Simulation summary

r²SCAN+rVV10 gives TaNi2Te2Se [No. 11] an electrons per atom (filled shells, Ni 3d) of 8.9, a band centre from the Fermi level (filled shells, Ni 3d) of -1.98 eV, an electrons per atom (filled shells, Ta 5d) of 4.1, a band centre from the Fermi level (filled shells, Ta 5d) of -3.12 eV, an electrons per atom (filled shells, Te 5s) of 1.8 and a band centre from the Fermi level (filled shells, Te 5s) of -11.69 eV.